We ran DFT (r2SCAN) on A15 Mo3Pt in Pm-3n and found that its ΔHf is -0.1 eV/atom.
When tetragonal Sc₄CSb₂ in No. 139 is calculated with DFT (r2SCAN), the ΔHf is -1.0 eV/atom.
When orthorhombic SmVO₃ in No. 62 is calculated with r2SCAN+U, the ΔHf is -3.3 eV/atom.
We ran r2SCAN+rVV10 on orthorhombic Tl₂DyCl₅ in No. 62 and found that its ΔHf is -2.0 eV/atom.